DFT results

| crystal | space group | case | theory | remark | VBM depth below vacuum [eV] |
|---|---|---|---|---|---|
| BaAu2VSe4 | I222, No. 23 | (001) surface plane, 8.3 Å film | hybrid DFT (HSE06) | doubtful: this k-mesh is coarse for a metal | 5.87 |
| Rb2AsOF5 | I4mm, No. 107 | (100) surface plane, 5.9 Å film | DFT (r2SCAN) | - | 6.46 |
| ScCuOS | R-3m, No. 166 | (11-20) surface plane, 7.2 Å film | DFT (LDA) | - | 5.18 |
| HfSTe | P3m1, No. 156 | free-standing 2D crystal, 2 layers | HSE06+D3(BJ) | - | 4.95 |
| CuHfNS | R-3m, No. 166 | (11-20) surface plane, 5.4 Å film | hybrid DFT (HSE06) | - | 5.44 |
| BiIn3Sb2Te9 | Cm, No. 8 | free-standing 2D crystal, 1 layer | r2SCAN+D3(BJ) | doubtful | 5.31 |
| In2SnTeO8 | Cmmm, No. 65 | (100) surface plane, 10.0 Å film | HISS+SOC | - | 8.18 |
| WMoSSe3 | Pm, No. 6 | free-standing 2D crystal, 2 layers | r2SCAN+D3(BJ) | doubtful | 5.57 |
| WSTe | - | free-standing 2D crystal | r2SCAN+rVV10 | - | 5.15 |
| ScInN2 | Pmc21 | (010) surface, 6.1 Å film | DFT (r2SCAN) | - | 5.37 |
| BaCaHgBi2 | Cmc21, No. 36 | (010) surface plane, 9.3 Å film | HISS+SOC | - | 2.04 |
| Bi2SSe2 | Pnma | (001) surface, 11.2 Å film | HSEsol | - | 5.96 |
| ThRhSb | F-43m, No. 216 | (110) surface plane, 4.7 Å film | DFT (PBEsol) | - | 3.56 |
| CdHgAsBr | Pmma, No. 51 | free-standing 2D crystal, 1 layer | DFT (LDA) | - | 5.63 |
| Mg2SeTe | R-3m, No. 166 | (11-20) surface plane, 6.0 Å film | DFT (r2SCAN) | - | 4.66 |
| GaAlSe3 | - | neutral Al-on-Ga antisite in a sheet, 30-atom cell | DFT (r2SCAN) | doubtful | 6.60 |
| Zn3SSeTe | Imm2, No. 44 | (100) surface plane, 6.1 Å film | DFT (r2SCAN) | - | 5.49 |
| NaLiNb2Se4 | P-3m1, No. 164 | (10-10) surface plane, 6.1 Å film | DFT (PBEsol) | - | 4.39 |
| InAl2NP2 | I-4m2, No. 119 | (100) surface plane, 9.4 Å film | DFT (PBEsol) | - | 4.83 |
| FeAlO4 | I41md, No. 109 | (110) surface plane, 8.7 Å film | BEEF-vdW | not the ground state | 7.88 |
| Li3Tl2Br5 | C2/m | (010) surface, 4.2 Å film | DFT (PBEsol) | - | 6.43 |
| CoSb2O3Br2 | - | free-standing 2D crystal | DFT (r2SCAN) | not the ground state | 5.79 |
| Mg2Cd3SeTe4 | R3m, No. 160 | (11-20) surface plane, 4.5 Å film | DFT (PBEsol) | - | 5.67 |
| ZrSnS3Se | Pmn21, No. 31 | free-standing 2D crystal, 1 layer | DFT (LDA) | doubtful | 6.48 |
| Cs2MoO2S2 | C2/c, No. 15 | (001) surface plane, 13.1 Å film | DFT (PBEsol) | - | 5.60 |
| Cs2PoAt6 | Fm-3m, No. 225 | (111) surface plane, 13.8 Å film | DFT (r2SCAN) | - | 5.62 |
| CrAsTe | Pca21, No. 29 | (100) surface plane, 12.6 Å film | SCAN+rVV10 | - | 5.10 |
| HgP2 | P43212, No. 96 | (001) surface plane, 9.8 Å film | hybrid DFT (HSE06) | - | 5.10 |
| Co2TeO3Cl2 | P21/m, No. 11 | free-standing 2D crystal, 2 layers | rVV10 | - | 6.41 |
| Tl4InI5 | Immm, No. 71 | (010) surface plane, 10.3 Å film | DFT (PBEsol) | - | 4.96 |
| Rb2CdZn2O4 | C2/m, No. 12 | (110) surface plane, 6.5 Å film | DFT (r2SCAN) | - | 4.14 |
| Pb2SeTe | R3m, No. 160 | (11-20) surface plane, 4.3 Å film | HSEsol | - | 5.17 |